DFT results

With r²SCAN, we obtain for YCo3Si2 (yttrium cobalt silicide) (P6/mmm) (non-spin-polarized) a volume of 13.4 Å^3/atom.
With r2SCAN+U, we obtain for Ba24Mn7TaO40 (barium manganese tantalum oxide) (I-4m2) a volume of 17.5 Å^3/atom.
With r²SCAN, we obtain for the (0001) surface of Lu5Pb3 (P63/mcm) a work function of 2.84 eV.
Calculations on Sr8LuHf7N16 (strontium lutetium hafnium nitride) (C2/m) with r2SCANh yield a mass density of 8.48 g cm⁻³ and a formation energy ΔEcp relative to the most competing phases of 52 meV atom⁻¹.
Calculations on the (110) surface of CsCl-type YAu with r²SCAN yield a work function of 3.34 eV.
With band alignment in G0W0 (on r2SCAN's bands), we obtain for the (110) surface of CdSiP2 (I-42d) a quasiparticle ionisation energy (IE) from G_0W_0 of 6.20 eV and a G0W0 electron affinity of 4.11 eV.
Calculations on Sr2AuSb (Fm-3m) with r2SCAN+rVV10 yield a mass density of 6.82 g cm⁻³, a formation energy ΔEcp relative to the most competing phases of 16 meV atom⁻¹ and a cohesive energy of 3.68 eV per atom.
With r2SCAN+U, we obtain for Sr8Cu7BeF32 (strontium copper beryllium fluoride) (Immm) (remark: the magnetic order is undecided) a maximum atomic magnetic moment μ_max of 0.79 Bohr magnetons, a saturation magnetization of 0.02 T and a ferromagnetic stabilization energy relative to the lowest competing magnetic order of -1 meV per magnetic atom.
Calculations on Li3FeCr2O6 (lithium iron chromium oxide) (C2/m) with HSE06 yield a computed band gap of 2.69 eV.
With r²SCAN, we obtain for Sc7V8MoO32 (C2) a bulk modulus K of 154 GPa.
With r²SCAN, we obtain for intermetallic SrRhBi2 (Immm) a surface energy of the most stable facet and termination of 0.46 J/m².
With derived from HSE06, and from the study of doping limits (r2SCAN, against HSE06's band edges), we obtain for orthorhombic Ba2In2O5 a separation of the n-type and p-type Fermi-level pinning energies of 2.29 eV.
Calculations on Ti2CH (R-3m) with r²SCAN yield a modulus of rigidity of 62 GPa and an elastic modulus (E) of 165 GPa.
Experimentally, La4Sb3 (I-43d) has a band gap of 0 eV (anti-Th3P4 type, a metal, no gap). With HSE06, we obtain for anti-Th3P4-type La4Sb3 a computed band gap of 0.00 eV.
With r²SCAN, we obtain for a He interstitial in Hf3N (hafnium nitride) (R-3c) a He–host binding energy for a single guest atom of -2.82 eV, a relaxation volume of one He interstitial of 5.3 Å^3 and a change in total magnetic moment of the cell on adding one He atom of 0.00 Bohr magnetons.
Calculations on CuMn2O5 (copper manganese oxide) (C2/c) with r2SCAN+U+rVV10 yield a mass density of 5.43 g cm⁻³ and a formation energy ΔEcp relative to the most competing phases of 75 meV atom⁻¹.
Calculations on WO3 (R3c) with r2SCAN+rVV10 yield a modulus of rigidity of 36 GPa and an elastic modulus (E) of 85 GPa.
Calculations on ZrNi4As2 (zirconium nickel arsenide) (P42/mnm) with r²SCAN yield an equilibrium crystal shape (ECS) elongation of 1, a Wulff shape flatness of 1.02, an area-weighted mean surface energy from the Wulff construction of 1.57 J/m², a 5 nm particle formation energy of -0.408 eV per atom and an ECS sphericity of 0.95.
When Ir (phase not stated) is measured, the band gap is 0 eV (metallic, no gap). With r²SCAN, we obtain for Ir (Pm-3m) (non-spin-polarized) a computed band gap of 0.00 eV.
With r2SCAN+rVV10, we obtain for intermetallic YZn3Ga (I4mm) a {001} Wulff area fraction of 2.7 %.
Calculations on the (103) surface of anti-ThCr2Si2-type Gd2BiO2 with r²SCAN yield a work function of 3.31 eV.
With r²SCAN, we obtain for the (130) surface of Zr3SiN (Cmcm) a r²SCAN ΔE_ads(H) of -1.562 eV.
With r²SCAN, we obtain for Ca3Pd2P3 (Cmcm) a magnetic moment of 0.00 μB per atom.
With r²SCAN, we obtain for interstitial S in Sc5HfN4 (C2/m) a S–host binding energy for a single guest atom of 3.51 eV, a relaxation volume of one S interstitial of 12.4 Å^3 and a change in total magnetic moment of the cell on adding one S atom of 0.00 Bohr magnetons.